DFT results

At the MACE-MPA-0 (machine-learned potential) level, ZnMg3O4 [Pmm2, No. 25] shows an average volume per atom of 11.4 Å³/atom.